{"compound": "Sc6SbSe5", "space_group": "C2/m", "method": "r2SCAN", "E_f [eV/atom]": -1.68}
{"compound": "K2EuMgSb2", "space_group": "Pmc21", "method": "r2SCAN+rVV10", "E_f [eV/atom]": -0.84}
{"compound": "monoclinic CsPO2S", "space_group": "P2_1/c, monoclinic", "method": "r2SCAN", "E_f [eV/atom]": -1.91}
{"compound": "Rh4Cu", "space_group": "I4/m", "method": "r2SCAN", "E_f [eV/atom]": 0.03}
{"compound": "cubic La12Ni6Sb", "space_group": "Im-3, cubic", "method": "r2SCAN", "E_f [eV/atom]": -0.35}
{"compound": "monoclinic LiHgO", "space_group": "C2/m, monoclinic", "method": "r2SCAN+rVV10", "E_f [eV/atom]": -1.12}
{"compound": "tetragonal CaMgAgGe2", "space_group": "I-4m2, tetragonal", "method": "r2SCAN", "E_f [eV/atom]": -0.44}
{"compound": "tetragonal Zr2Pt9Sn", "space_group": "P4/mmm, tetragonal", "method": "r2SCAN", "E_f [eV/atom]": -0.88}
{"compound": "trigonal Li3AcP2", "space_group": "P-3m1, trigonal", "method": "r2SCAN", "E_f [eV/atom]": -1.12}
{"compound": "tetragonal Rh2FeGa", "space_group": "P4/mmm, tetragonal", "method": "r2SCAN", "E_f [eV/atom]": -0.51}
{"compound": "monoclinic LiFeP2O7", "space_group": "C2, monoclinic", "method": "r2SCAN+U", "E_f [eV/atom]": -2.38}
{"compound": "tetragonal Ca2PdH6", "space_group": "I4/mmm, tetragonal", "method": "r2SCAN", "E_f [eV/atom]": -0.57}
{"compound": "monoclinic Pd8PtGe2", "space_group": "C2/m, monoclinic", "method": "r2SCAN", "E_f [eV/atom]": -0.30}
{"compound": "orthorhombic Pt2Cu5Zn", "space_group": "Pbam, orthorhombic", "method": "r2SCAN", "E_f [eV/atom]": -0.26}
{"compound": "monoclinic Eu2Zn(BO3)2", "space_group": "C2/m, monoclinic", "method": "r2SCAN", "E_f [eV/atom]": -2.72}
{"compound": "La3MgIn", "space_group": "Cmcm", "method": "r2SCAN", "E_f [eV/atom]": -0.32}
{"compound": "orthorhombic CaMg5", "space_group": "Cmmm, orthorhombic", "method": "r2SCAN", "E_f [eV/atom]": -0.01}
{"compound": "monoclinic Y2MnPdO6", "space_group": "P2_1/c, monoclinic", "method": "r2SCAN+U", "E_f [eV/atom]": -2.64}
{"compound": "Ti2MnCo3", "space_group": "Cmmm", "method": "r2SCAN", "E_f [eV/atom]": -0.39}
{"compound": "hexagonal YSc3", "space_group": "P-6m2, hexagonal", "method": "r2SCAN", "E_f [eV/atom]": 0.04}
{"compound": "monoclinic Sc3PTe2", "space_group": "C2/c, monoclinic", "method": "r2SCAN", "E_f [eV/atom]": -1.45}
{"compound": "tetragonal Ta2NbIn", "space_group": "P4/mmm, tetragonal", "method": "r2SCAN", "E_f [eV/atom]": 0.01}
{"compound": "monoclinic Mn2Al5", "space_group": "C2/m, monoclinic", "method": "r2SCAN", "E_f [eV/atom]": -0.20}
{"compound": "orthorhombic CrRuP", "space_group": "Pnma, orthorhombic", "method": "r2SCAN", "E_f [eV/atom]": -0.63}
{"compound": "orthorhombic C12H8Cl2CoN4", "space_group": "Fdd2, orthorhombic", "method": "r2SCAN+rVV10", "E_f [eV/atom]": -0.04}
{"compound": "cubic Ca12Ag6In", "space_group": "Im-3, cubic", "method": "r2SCAN", "E_f [eV/atom]": -0.25}
{"compound": "La2NiPdGe2", "space_group": "P-6m2", "method": "r2SCAN", "E_f [eV/atom]": -0.86}
{"compound": "tetragonal Hf2InAl", "space_group": "P4/mmm, tetragonal", "method": "r2SCAN", "E_f [eV/atom]": -0.34}
{"compound": "trigonal K3Zn2CoF9", "space_group": "P-3m1, trigonal", "method": "r2SCAN+U", "E_f [eV/atom]": -2.79}
{"compound": "KBN2H6", "space_group": "P21", "method": "r2SCAN+rVV10", "E_f [eV/atom]": -0.31}
{"compound": "trigonal BaSrPd2As2", "space_group": "P-3m1, trigonal", "method": "r2SCAN+rVV10", "E_f [eV/atom]": -1.07}
{"compound": "orthorhombic SrAgZn2Al", "space_group": "Imm2, orthorhombic", "method": "r2SCAN", "E_f [eV/atom]": -0.24}